Simulation summary

At the hybrid DFT (HSE06) level, triclinic Cs4Fe3AuAl3H18 [P-1, no. 2] shows a calculated band-gap energy of 3.2 eV. At the a model fitted to full electron-phonon transport (PBEsol, on bands fitted to HSE06's, with spin-orbit coupling) level, VCoSi [F-43m] (carriers: holes) shows an optimal orientation-averaged p-type S²σ from a model fitted to full e-ph matrix elements of 70 μW/(cm K²). According to DFT (r2SCAN), monoclinic Cs2InAlSe4 [C2/c, no. 15] has a theoretical density of 4.39 g/cm3, an energy relative to competing phases of 5 meV/atom and a crystal binding energy relative to isolated atoms of 3.46 eV/atom. According to r2SCAN+U, monoclinic Mo4O11F [Pc, no. 7] has an enthalpy of formation of -2.0 eV/atom. According to DFT (r2SCAN), rhombohedral V2CO [R-3m, no. 166] has a maximum local magnetic moment of 0.84 Bohr magnetons, a magnetic polarization J of 0.00 T and an energy gain of the FM state over the most stable alternative spin configuration of -28 meV per magnetic atom. At the DFT (r2SCAN) level, monoclinic Ta7O16(BO3) [Pm, no. 6] shows a G-modulus of 72 GPa and a tensile modulus of 187 GPa. According to PBE0, Sr2MgTeO6 [I4/m] has a calculated band-gap energy of 5.5 eV. At the r2SCAN+rVV10 level, RbBaP [Pbcn] shows a G-modulus of 8 GPa and a tensile modulus of 21 GPa. According to DFT (r2SCAN), MgInAlGeAs4 [I-4] has a cell volume per atom of 25 Å³/atom. At the DFT (r2SCAN) level, the (11-21) facet of hexagonal TaCrGe [P-62m, no. 189] shows a γ_surf of 1.9 J/m2. According to DFT (r2SCAN), hexagonal ScB3 [P6/mmm, no. 191] has a compression modulus of 160 GPa. At the hybrid DFT (HSE06) level, monoclinic WMoGe2As2 [Cm, no. 8] (remark: without spin-orbit coupling) shows a calculated band-gap energy of 0.1 eV. According to Boltzmann equation in r2SCAN+U, monoclinic NiPtO3 [C2/m, no. 12] (remark: without scattering by spins) has a κ_L,max/κ_L,min at room temperature from the r²SCAN+U phonon BTE of 1.29, a lowest directional κ_L at room temperature (r2SCAN+U, phonon BTE) of 11.95 W/mK and an isotropically averaged lattice contribution to the thermal conductivity at room temperature (DFT+U, r2SCAN functional) of 14.2 W/mK. According to DFT (r2SCAN), BiSc7Se12 [C2/m] has a compression modulus of 48 GPa. At the DFT (r2SCAN) level, monoclinic RbMn4O8 [C2/m, no. 12] (remark: the magnetic order is undecided) shows a magnetization M of 0.4 μB per atom. According to r2SCAN0, tetragonal CaWO4 [I4_1/amd, no. 141] has an enthalpy of formation of -2.8 eV/atom. As measured, CaWO4 (I41/a) has a formation enthalpy of -1645.2 kJ/mol (single crystal, 298 K). According to r2SCAN+rVV10, monoclinic Mg3Pd(OH)6Cl2 [C2/m, no. 12] has a G-modulus of 26 GPa and a tensile modulus of 65 GPa. According to DFT (r2SCAN), the (110) facet of tetragonal CdIn2SiTe4 [I-42m, no. 121] (remark: may be polar) has a γ_surf of 0.3 J/m2. At the hybrid DFT (HSE06) level, tetragonal NbBO4 [I4_1/amd, no. 141] shows a calculated min. direct gap of 4.27 eV and a calculated band-gap energy (incl. SOC) of 4.24 eV. At the DFT (r2SCAN) level, NaCaCu2H6 [Fm-3m] shows a theoretical density of 3.70 g/cm3, an energy relative to competing phases of 15 meV/atom, a crystal binding energy relative to isolated atoms of 2.75 eV/atom and an electronic density of states at the Fermi level N(E_F) of 0.10 per eV per atom. At the DFT (r2SCAN) level, tetragonal Hf5FeOs2O [P4/mmm, no. 123] (remark: the magnetic order is undecided) shows a maximum local magnetic moment of 1.19 Bohr magnetons, a magnetic polarization J of 0.03 T, an absolute value of the spin polarization at E_F of 32 % and an energy gain of the FM state over the most stable alternative spin configuration of -3 meV per magnetic atom. At the DFT (r2SCAN) level, tetragonal Be4Pd2Se5S [P-4m2, no. 115] (temperature: 300) shows a c-axis lattice thermal conductivity at room temperature from the Boltzmann transport equation with r2SCAN of 7.60 W/mK. At the DFT (r2SCAN) level, trigonal MgZr2N3 [P-3m1, no. 164] shows a r2SCAN resistivity of a square wire of width 8 nm at room temperature of 62.2 μΩ cm. At the hybrid DFT (HSE06) level, monoclinic SrTh2GeNb2O12 [C2/c, no. 15] shows a calculated min. direct gap of 5.40 eV.